Computed values

1. thermal ALD of Ir on Ir(111) from Ir(acac)(CO)2, then HCHO, doses: 10 Pa for 2 s then 100 Pa for 10 s, with 5 s purges, acac: acetylacetonate: a mean-field microkinetic model on r2SCAN+rVV10//rev-vdW-DF2 (worse than guessing on published processes) (remark: this model missed its lab check; the model has no sink for the precursor's carbon, so any that stays limits growth; unlimited, CVD-like growth from an endless supply of gas, with solid C favoured) net Ir loading per cycle at T = 400 °C 10 atoms/nm²